{"formula": "Ta₄N₃", "sg": "I4/mmm", "case": "Mo diffusion via vacancies, alloy with ordered site occupancy, diffusing atom at a Ta lattice site, forming a pair with a missing Ta atom", "xc": "optB86b-vdW on r2SCAN geometries", "remark": "not checked against measurements; activation energies built on it missed their lab check", "activation energy for migration within the (001) plane [eV]": 4.56, "upper bound on the 3D migration barrier [eV]": 5.02, "energy of the highest solute–vacancy exchange transition state above the lowest-energy solute–vacancy pair [eV]": 3.17}
{"formula": "bare Cu(111) surface", "case": "reaction HfCp(NMe2)3 → C11H22HfN3* + H* (by C-H scission; HfCp(NMe2)3 = (cyclopentadienyl)tris(dimethylamido)hafnium) at a full inhibitor layer of acetic acid (bound by AcOH → C2H3O2* + ½ H2; 6.7 per nm²), less one molecule per cell,, 1.48 nm² slab cell, gas phase at 10 Pa", "xc": "transition-state theory on optB88-vdW//r2SCAN+rVV10", "remark": "not checked against measurements; a product has no bond to the surface, and might desorb; an unconfirmed saddle; with estimated vibrations", "base-10 logarithm of the reverse rate coefficient in s⁻¹ at 250 °C": 9.0}
{"formula": "amorphous InGaZnO₄ with no adsorbates or capping groups", "case": "etch step *ZnBr + HBr(g) → *ZnBr-Br + H (on 1 O) (HBr splitting its H-Br bond; once the site has reacted with 1 HBr), at a site with one Zn that starts bonded to O at 1.95, O at 2.03, O at 2.04 and Br at 2.41 Å, 1.16 nm² cell", "xc": "transition-state theory on rev-vdW-DF2//r2SCAN+rVV10", "remark": "not checked against measurements; a barrierless path may exist; one patch of a glass that a learned potential made", "common logarithm of the rate in s⁻¹ per empty site for crossing the barrier from the gas at 1 Torr and 600 °C": 3.9}
{"formula": "bare Mo(110) vs. a-SiO₂ (4.1 OH/nm²)", "case": "initial uptake of MoOCl4 after the inhibitor 3-hexyne (100 Pa; a full layer wherever it stays), gas-phase precursor at a pressure of 10 Pa", "xc": "transition-state theory on optB88-vdW//r2SCAN+rVV10 (no better than guessing on published processes)", "remark": "r2SCAN+rVV10 missed its lab check on sticking probabilities; first steps on ideal surfaces, not a film's selectivity; one patch of a glass that a learned potential made; the slab has a lower form; this approach missed its lab check on selectivity; uptake on Mo(110) is rough", "log10 of the Mo(110)/SiO₂ uptake rate ratio at 250 °C": 1.0}
{"formula": "fluorinated monoclinic HfO₂(001) with 7.6 × 10¹⁴ bridging F atoms/cm²", "case": "Cl atom (bonded to Mo) of intact adsorbed MoO2Cl2, at a coverage of 0.95/nm²", "xc": "r2SCAN on r2SCAN+rVV10 geometries", "remark": "one of several forms of this termination; the surface is metastable, as it has a lower form; partly dissociated, with a bond stretched by over 18%", "ground-state Bader charge of Cl [e]": -0.43, "Bader charge of Cl with the core hole (hole charge included) [e]": 0.15, "gain in QTAIM electron population of the adsorbate due to the core hole (exaggerates the charge transfer)": 0.24}
{"formula": "alpha-quartz silicon(IV) oxide", "sg": "P3₂21", "case": "Cu_Si defect, charge -1, spin 1, about C2 symmetry, nucleus: Si with 4 O at 1.59 to 1.63 Å, 3.11 Å from the atom with the most spin, mean of 2 alike", "xc": "PBEsol on HSE06 geometries", "remark": "the isotropic part lacks core polarization", "Fermi-contact hyperfine coupling a for silicon-29 [MHz]": -1.44, "²⁹Si anisotropic hyperfine parameter b (with A∥ = a + 2b) [MHz]": -1.24}
{"formula": "Σ3 (111̄)/(1̄1̄5)[11̄0] ATGB in CsCl-type IrAl", "xc": "PBEsol + Landauer transport", "remark": "the same calculation in r2SCAN missed its lab check on pure metals' clean boundaries; may not be converged", "ASR (area-specific resistance) [fΩ m²]": 7.74, "mean probability of electron backscattering into the (111̄) grain for incidence from that grain [%]": 71.6, "mean probability of electron backscattering into the (1̄1̄5) grain for incidence from that grain [%]": 72.2, "areal Landauer conductance [×10¹⁵ S/m²]": 0.09287}
{"formula": "clean (100)-oriented TiN surface", "case": "chlorotrimethylsilane adsorbed, lateral cell area: 1.16 nm²", "xc": "transition-state theory on rev-vdW-DF2//r2SCAN+rVV10", "remark": "not checked against measurements; its electronic state is in doubt", "Arrhenius parameter E_a of molecular desorption at 250 °C [eV]": 0.48, "log10 of the first-order rate constant for molecular desorption in s⁻¹ at 150 °C": 10.5, "log10 of the first-order rate constant for molecular desorption in s⁻¹ at 250 °C": 11.6, "log10 of the first-order rate constant for molecular desorption in s⁻¹ at 350 °C": 12.3, "log10 of the first-order rate constant for molecular desorption in s⁻¹ at 450 °C": 12.8}
{"formula": "gas-phase DEA reaction AsOI₂ + e⁻ → AsI₂⁻ + O", "xc": "ωB97M-V//ωB97X-D3(BJ)", "remark": "not checked against measurements; a ground state's spin is unsure", "thermodynamic threshold energy at 0 K [eV]": 1.24}
{"formula": "monoclinic gallium sesquioxide", "case": "P_Ga defect, charge +2, at a 4-fold site of Ga, Cs symmetry, local vibrational mode: the 3rd highest of 4", "xc": "r2SCAN meta-GGA", "remark": "its lab check passed, but had no case like this", "harmonic isotopic shift on replacing ¹⁶O with ¹⁸O at a site 1.55 Å from the defect's P [cm^-1]": -12.8}
{"formula": "bare Ru(0001) surface", "case": "bis(ethylcyclopentadienyl)ruthenium adsorbed on a full inhibitor layer of butylphosphonic acid (bound by BuPO3H2 → PC4H10O3* + ½ H2; 5.7 per nm²), lateral cell area: 1.57 nm²", "xc": "optB88-vdW//r2SCAN+rVV10", "remark": "not checked against measurements; the reference layer relaxed to a lower form", "molecular adsorption energy (negative if bound) [eV]": -0.89}
{"formula": "Cu-decorated Σ13(510)/[001] STGB in bcc-Mo", "case": "interstitial solute, 3.95×10¹⁴ atoms/cm²", "xc": "r2SCAN + Landauer transport", "remark": "this method missed its lab check on pure metals' clean boundaries; may not be converged", "segregation-induced change in GB specific resistance [fΩ m²]": 0.124, "ASR (area-specific resistance) [fΩ m²]": 0.712, "electron reflection coefficient R (mean) [%]": 46.8, "areal Landauer conductance [×10¹⁵ S/m²]": 0.6571}
{"formula": "reaction AlH3(N(CH3)3)* → AlH3* + N(CH3)3* on Al-terminated θ-CuAl2(001) precovered with 8.2 Cl per nm²", "case": "simulation cell of 1.46 nm² in the surface plane", "xc": "harmonic transition-state theory on optB88-vdW//rev-vdW-DF2", "remark": "the same calculation in rev-vdW-DF2 missed its lab check on clean surfaces' barriers; the surface itself rearranges; no saddle, and the path may rise further; may be too fast, as any rise to the separated fragments isn't counted", "base-10 logarithm of the forward reaction rate constant in s⁻¹ at 200 °C": -1.2, "base-10 logarithm of the forward reaction rate constant in s⁻¹ at 300 °C": 1.5, "base-10 logarithm of the forward reaction rate constant in s⁻¹ at 400 °C": 3.4}
{"formula": "Cl-adsorbed IrSi(011) (Si termination, axis order b < a < c)", "case": "simulation cell of 1.57 nm² in the surface plane", "xc": "r2SCAN+rVV10//rev-vdW-DF2", "remark": "not checked against measurements; the surface itself rearranges", "average formation energy per adsorbate with respect to Cl₂ gas, 11.4 adsorbates/nm² [eV]": -1.63}
{"formula": "monolayer NbOCl₂ in the NbOI₂ structure", "case": "at +2% biaxial strain, in a form with the cell's two metals shifted opposite ways, on the polar form's lattice", "xc": "r2SCAN meta-GGA", "remark": "not checked against measurements", "total energy with respect to the polar structure [meV per 8-atom cell]": 15.13}
{"formula": "neutral Be atom interacting with a neutral Kr atom in vacuum", "case": "lowest-energy electronic solution found, interaction potential in units of the bare nucleus–nucleus Coulomb energy", "xc": "scalar-relativistic r2SCAN", "remark": "not checked against measurements", "φ(r = 1.4 Å)": 0.00615, "φ(r = 1.5 Å)": 0.00466, "φ(r = 1.6 Å)": 0.00360, "φ(r = 1.8 Å)": 0.00230, "φ(r = 2 Å)": 0.00157, "φ(r = 2.2 Å)": 0.00111}
{"formula": "the gas-phase dissociative ionization e⁻ + Ti(NH2)2(NMe2) → Ti(NH2)2⁺ + NMe2 + 2 e⁻", "xc": "r2SCAN-D4//ωB97X-D3(BJ)", "remark": "not checked against measurements", "thermodynamic threshold energy at 0 K [eV]": 9.87}
{"formula": "Si–C bond cleavage in the low-k organosilicate cluster model SiF₃–CH₃ by F⁻ with NH₄⁺ in aqueous solution", "case": "3 additional explicit water molecules, 1 M preassociated etchant, associative pathway", "xc": "PBE0-D3(BJ)/SMD//B3LYP-D4", "remark": "this method missed its lab check", "reactant-complex free energy at 25 °C, referenced to the free reactants [kJ/mol]": 24.6, "ΔG‡(TS1) vs. separated reactants (Si–F formation, 25 °C) [kJ/mol]": 30.7, "G(first intermediate, adduct) − G(separated reactants) at 25 °C [kJ/mol]": 0.7, "G(TS2) − ΣG(isolated reactants) for the Si–O bond-forming step at 25 °C [kJ/mol]": 37.3, "Gibbs free energy of the second intermediate (adduct) relative to the separated reactants at 25 °C [kJ/mol]": 37.7, "Gibbs energy of the third transition state relative to the separated reactants (Si-C breaks and H transfer, 25 °C) [kJ/mol]": 125.6}
{"formula": "organosilicate glass (SiCOH) with CH3/Si = 2/3 (Si₂₇C₁₈O₄₅H₅₄ model)", "case": "one N2 molecule, bottleneck geometry for a single cell: centre to nearest atom of the empty glass 1.83 Å, shortest guest–glass separation N···H 2.52 Å", "xc": "r2SCAN+rVV10", "remark": "the glass is a bond-switching model; one of the path's saddles is unconfirmed, so the barrier may be too low; the top is approximate, as no saddle converged", "jump length across the barrier [Å]": 6.7, "largest shift in position of a glass atom from before to after the hop [Å]": 0.8, "ΔE‡ for that one hop from the shallower to the deeper site (coarser settings) [eV]": 0.38, "hopping barrier for that one jump from its deeper minimum, using coarser settings [eV]": 0.50}
{"formula": "corundum (aluminum(III) oxide)", "case": "Crᵢ defect", "xc": "G0W0 from r2SCAN + r2SCAN relaxation energies", "remark": "a lower state may be missing; less sure for a partly filled d or f shell; the host's gap may be too narrow; not converged with the cell's size; not checked against measurements", "ε(0/+1) − E_v [eV]": 7.92}
{"formula": "GaMe3 adsorbed on fluorinated rutile TiO2(110), with 5.2 terminal F and 5.2 bridging F per nm²", "case": "coverage 0.87 per nm², intact", "xc": "HSE06-D3//r2SCAN+rVV10", "remark": "not checked against measurements; the program warned about an electronic state; the gap nearly closes, so it's sensitive to the cell and method; depends on the slab's thickness; the surface is metastable, as it has a lower form; at best metastable, as a reacted form is lower in r2SCAN+rVV10", "adsorption energy, negative when adsorption is favourable [eV]": -0.45}
{"formula": "zinc blende Ge₀.₅Si₀.₅", "case": "Se_Ge defect, ordered cell, 1 × 10²⁰ defects per cm³, each with charge +1 and 1 unpaired spin, no phonon scattering by free carriers", "xc": "HSE06 (partly with r2SCAN force constants) + T-matrix and Boltzmann transport", "remark": "the same calculation in r2SCAN missed its lab check on dopants that give free carriers; leaves out scattering by the defect's spin or reorientation; from a small supercell, whose images affect the defect strongly; the real, disordered material conducts heat much less well", "mean inverse phonon lifetime at 0.5 THz from the defect mass difference alone [ns⁻¹]": 7.2e-05, "mean inverse phonon lifetime at 1 THz from the defect mass difference alone [ns⁻¹]": 0.0013, "mean inverse phonon lifetime at 1.5 THz from the defect mass difference alone [ns⁻¹]": 0.0077, "mean inverse phonon lifetime at 2 THz from the defect mass difference alone [ns⁻¹]": 0.035, "mean inverse phonon lifetime at 3 THz from the defect mass difference alone [ns⁻¹]": 0.58, "mean inverse phonon lifetime at 4 THz from the defect mass difference alone [ns⁻¹]": 0.71}
{"formula": "amorphous In-Ga-Zn oxide (In:Ga:Zn = 1:1:2)", "case": "O atom (bonded to 2 In, 1 Ga and 1 Zn; 3.45 Å from the defect) at an O vacancy (charge 0; the missing O was bonded to 2 In and 2 Zn; nearest metals Zn at 1.7 Å, In at 1.8 Å, In at 2.5 Å, Zn at 2.6 Å and Zn at 3.5 Å)", "xc": "r2SCAN meta-GGA", "remark": "not checked against measurements; a learned potential made the glass; with the core hole its sign may differ", "O 1s binding energy shift without final-state effects, relative to the O average in the defect-free film [eV]": 0.04, "O 1s binding energy shift in the initial-state approximation, relative to the same atom without the defect [eV]": -0.15}
{"formula": "C (carbon)", "sg": "Fd3̄m", "case": "Os_C defect, N↑ − N↓ equivalent to 1 μB at q = +1 and 0 μB at q = 0", "xc": "HISS", "remark": "such values missed their lab check", "vertical PL energy, conduction band electron captured by the defect at q = +1 [eV]": 5.20, "vertical photoionisation energy for electron release from charge state 0 [eV]": 5.29, "vertical emission energy for radiative hole capture at charge state 0 [eV]": 0.73, "E_opt (vertical), hole photoionization to the valence band from charge +1 [eV]": 0.82}